DFT results

compound; system; method; remark; average initial-state O 1s core-level binding energy shift relative to the same atoms in the defect-free structure [eV]
non-crystalline In-Zn oxide of metal composition In:Zn = 1:3; "12 O atoms (those within 4 Å of the defect) at an O vacancy (charge 0; the missing O was bonded to 1 In and 3 Zn; nearest metals Zn at 1.6 Å, Zn at 1.8 Å, Zn at 1.8 Å, In at 2.6 Å and Zn at 3.1 Å)"; r2SCAN; "not checked against measurements; a learned potential made the glass"; 0.01
non-crystalline Ga-Zn oxide of metal composition Ga:Zn = 2:1; "11 non-hydroxyl O atoms (those within 4 Å of the defect) at interstitial H (charge +1; as a hydroxyl; nearest metals Ga at 2.3 Å, Ga at 2.5 Å, Ga at 2.5 Å, Ga at 2.7 Å and Zn at 2.8 Å)"; r2SCAN; "not checked against measurements; a learned potential made the glass; includes a lasting rearrangement of the glass; without the cell's charged background, about 0.2 eV higher per unit of positive charge"; 0.10
non-crystalline In-Zn oxide of metal composition In:Zn = 2:1; "11 non-hydroxyl O atoms (those within 4 Å of the defect) at interstitial H (charge +1; as a hydroxyl; nearest metals Zn at 2.5 Å, In at 2.6 Å, In at 2.6 Å, Zn at 2.7 Å and In at 2.8 Å)"; r2SCAN; "not checked against measurements; a learned potential made the glass; without the cell's charged background, about 0.2 eV higher per unit of positive charge"; 0.10
amorphous In-Ga-Zn oxide (In:Ga:Zn = 1:4:1); "11 O atoms (those within 4 Å of the defect) at an O vacancy (charge +2; the missing O was bonded to 2 Ga and 2 Zn; nearest metals Ga at 2.0 Å, Zn at 2.4 Å, Ga at 2.8 Å, Zn at 2.9 Å and Zn at 3.3 Å)"; r2SCAN; "not checked against measurements; a learned potential made the glass; without the cell's charged background, about 0.2 eV higher per unit of positive charge"; 0.12
amorphous Ga-Zn oxide (Ga:Zn = 5:1); "13 O atoms (those within 4 Å of the defect) at interstitial H (charge -1; as H on metal; nearest metals Zn at 1.7 Å, Ga at 1.7 Å, Zn at 2.8 Å, Ga at 3.1 Å and Ga at 3.1 Å)"; r2SCAN; "not checked against measurements; a learned potential made the glass; usually not the lowest form at this charge; without the cell's charged background, about 0.2 eV higher per unit of positive charge"; -0.21
amorphous 3:2:1 indium-gallium-zinc oxide; "16 O atoms (those within 4 Å of the defect) at an O vacancy holding two H (charge 0; as two H on metals; the missing O was bonded to 2 In and 1 Ga; nearest metals Ga at 2.0 Å, In at 2.0 Å, In at 2.2 Å, Ga at 3.2 Å and Ga at 3.4 Å)"; r2SCAN; "not checked against measurements; a learned potential made the glass"; -0.07
amorphous In-Ga oxide (In:Ga = 2:1); "14 O atoms (those within 4 Å of the defect) at an O vacancy (charge 0; the missing O was bonded to 3 In and 1 Ga; nearest metals In at 2.0 Å, In at 2.1 Å, In at 2.1 Å, Ga at 2.3 Å and Ga at 4.0 Å)"; r2SCAN; "not checked against measurements; a learned potential made the glass; it may ionize in a larger cell"; 0.11
non-crystalline Ga-Zn oxide of metal composition Ga:Zn = 1:5; "11 O atoms (those within 4 Å of the defect) at an O vacancy (charge 0; the missing O was bonded to 4 Zn; nearest metals Zn at 1.6 Å, Zn at 1.7 Å, Zn at 1.7 Å, Zn at 2.0 Å and Zn at 3.1 Å)"; r2SCAN; "not checked against measurements; a learned potential made the glass"; 0.04